DFT results

* monoclinic Y₄SiSeS₂ [P2/m], neutral vacancy on the S sublattice (site 1 of 2), 32-atom supercell, referenced to the pure elements: r2SCAN-L (remark: doubtful: it includes the strain energy of another functional's geometry) formation energy 4.8 eV
* tetragonal RhHg₂ [P4/mmm], neutral Hg-on-Rh antisite defect, Rh-rich limit, 24-atom supercell: MS1 (remark: doubtful: it includes the strain energy of another functional's geometry) formation energy 0.8 eV
* Ti5TaIr2 [P-4m2], neutral Ti vacancy (site 1 of 2), 32-atom cell, from the pure elements: PET-OMAD-S (machine-learned potential) formation energy 2.7 eV
* orthorhombic Hf₂Pt₂AlSb [Fdd2], neutral Sb-on-Al antisite defect, 24-atom supercell, referenced to the pure elements: r²SCAN formation energy 2.1 eV
* Hf4Ru5Zn [P4/mmm], neutral Ru vacancy (14-fold site), 40-atom cell, from the pure elements: optPBE-vdW (remark: doubtful: it includes the strain energy of another functional's geometry) formation energy 2.6 eV
* tetragonal NbPd₁₄Ag [P4/mmm], neutral Nb-on-Pd antisite defect (site 5 of 5), 32-atom supercell, referenced to the pure elements: PBEsol formation energy -1.7 eV
* TaZnAl2 [P4/mmm], neutral Ta vacancy, 32-atom cell, from the pure elements: r²SCAN formation energy -0.2 eV
* tetragonal ScPt₅Pd₂ [I4/mmm], neutral vacancy on the Sc sublattice, 32-atom supercell, referenced to the pure elements: SOGGA (remark: doubtful: it includes the strain energy of another functional's geometry) formation energy 5.7 eV
* monoclinic Ca₅CoO₆ [C2/m], neutral vacancy on the Ca sublattice (site 1 of 3), 36-atom supercell, referenced to the pure elements: r2SCAN+rVV10 (remark: doubtful: it includes the strain energy of another functional's geometry) formation energy 5.8 eV
* rhombohedral Pb₃SnS₃Se [R3m], neutral S-on-Se antisite defect, 32-atom supercell, referenced to the pure elements: r2SCAN+rVV10 (remark: doubtful: the cells may differ in a second way, such as a distortion that only some of them made, so their differences needn't come from the stated change) formation energy -0.1 eV
* NbVC [P3m1], neutral C vacancy (next to 6 V), 36-atom cell, from the pure elements: optB88-vdW (remark: doubtful: it includes the strain energy of another functional's geometry) formation energy 2.9 eV
* Sc7Ga3N2 [Cmmm], neutral Sc vacancy (site 1 of 4), 24-atom cell, from the pure elements: r2SCAN-L (remark: doubtful: it includes the strain energy of another functional's geometry) formation energy 2.4 eV
* hexagonal Ti₂IrAl₃ [P6₃/mmc], neutral vacancy on the Ti sublattice, 36-atom supercell, referenced to the pure elements: PBEsol formation energy 2.8 eV
* InAlSe2 [R3m], neutral Se-on-Al antisite, 28-atom cell, from the pure elements: MACE-MPA-0 (machine-learned potential) formation energy 3.0 eV
* monoclinic NbVO₅ [C2], neutral vanadium-on-Nb antisite defect, 28-atom supercell, referenced to the pure elements: vdW-DF2 formation energy 2.0 eV
* monoclinic ordered NbAs₀.₅P₀.₅ [Pc], neutral F interstitial, 32-atom supercell, referenced to the pure elements: PBEsol formation energy -1.1 eV
* orthorhombic AgCu₂GaS₄ [Pmn2₁], neutral vacancy on the Ga sublattice, 32-atom supercell, referenced to the pure elements: PET-MAD-S 1.6 (machine-learned potential) formation energy 3.7 eV
* Hf6GaBi2 [P-62m], neutral Hf vacancy (11-fold site), 27-atom cell, from the pure elements: r²SCAN formation energy 1.9 eV
* trigonal ordered Sn₀.₂₅Ge₀.₁₂₅Si₀.₆₂₅ [P3m1], neutral Si-on-Ge antisite defect (site 2 of 2), 64-atom supercell, referenced to the pure elements: r²SCAN formation energy 0.1 eV
* TiNbAl6 [C2/m], neutral Al vacancy (next to 8 Al, 1 Nb and 3 Ti), 24-atom cell, from the pure elements: PET-OMAD-S (machine-learned potential) formation energy 2.4 eV
* rhombohedral V₆WO₁₂ [R-3], neutral vacancy on the O sublattice (4-fold site), 38-atom supercell, referenced to the pure elements: PBEsol formation energy 4.8 eV
* hexagonal scandium monoarsenide [P6₃/mmc], neutral vacancy on the Sc sublattice, Sc-rich limit, 32-atom supercell: r²SCAN formation energy 5.8 eV
* monoclinic Ti₅FeN₆ [C2/m], neutral Fe-on-Ti antisite defect (site 3 of 3), 36-atom supercell, referenced to the pure elements: MACE-MPA-0 (machine-learned potential) (remark: not the ground state) formation energy 3.6 eV
* tetragonal TiAlN₂ [I-42d], neutral vacancy on the Al sublattice, 32-atom supercell, referenced to the pure elements: HSE06 (remark: doubtful: it includes the strain energy of another functional's geometry) formation energy 1.5 eV